HSEsol predicts that TaGaO4 (Pca2_1, No. 29) has a net magnetic moment μ of 0.00 μB per atom.
r²SCAN+rVV10 predicts that BeS2O7 (P-42_1m, No. 113) has a net magnetic moment μ of 0.00 μB per atom.
r²SCAN+rVV10 gives Na2BeSi3 (Pmma) a net magnetic moment μ of 0.00 μB per atom.
DFT-r2SCAN gives SnLi (I4_1/a, No. 88) a net magnetic moment μ of 0.00 μB per atom.
r²SCAN+rVV10 predicts that Zn(HSeO3)2·2H2O (P2_1/c, No. 14) has a net magnetic moment μ of 0.00 μB per atom.
DFT-r2SCAN gives KCs2Sb (F-43m, No. 216) a net magnetic moment μ of 0.00 μB per atom.
DFT-PBE predicts that HfRb2F6 (P-3m1, No. 164) has a net magnetic moment μ of 0.00 μB per atom.
DFT-PBE gives L12 Pt3Mg a net magnetic moment μ of 0.00 μB per atom.
DFT-r2SCAN gives ZnP4 (P4_12_12, No. 92) a net magnetic moment μ of 0.00 μB per atom.
r²SCAN+U gives VIBr2 (P-1, No. 2) (remark: the magnetic order is undecided) a net magnetic moment μ of 0.50 μB per atom.
DFT-PBE gives Co6MgSi6 (P6/mmm, No. 191) a net magnetic moment μ of 0.00 μB per atom.
r²SCAN+rVV10 gives InYb2Br5 (I4/mcm, No. 140) a net magnetic moment μ of 0.00 μB per atom.